1. YPd3/SiGe (100): r²SCAN interfacial energy γ 0.07 J m⁻²
2. ZrB12/c-BN (001): r²SCAN interfacial energy γ 2.72 J m⁻²
3. ZrN on InAlAs2(001): r²SCAN interfacial energy γ 1.54 J m⁻²
4. Ta/AlGaN2 (10-10): r²SCAN interfacial energy γ 0.44 J m⁻²